Task: estimate the r2SCAN+rVV10 with HSE06 band edges result for Mn on the Mg site in magnesium aluminum selenide Mg<sub>2</sub>Al<sub>2</sub>Se<sub>5</sub> [P-3m1].
Answer: emission width at 300 K (electron capture at charge +1) 0.37 eV